[DD-r2SCAN] GaP, oxygen atom occupying a phosphorus lattice site, most stable configuration of each charge state (remark: not checked against measurements): lowest principal value of the force dipole tensor at defect charge q = 0 (positive when it dilates the crystal) = -10.9 eV, intermediate eigenvalue of the elastic dipole tensor in charge state 0 (positive for lattice expansion) = -10.9 eV, highest principal component of the elastic dipole tensor, P_max (charge state 0, positive for expansion of the host) = 0.8 eV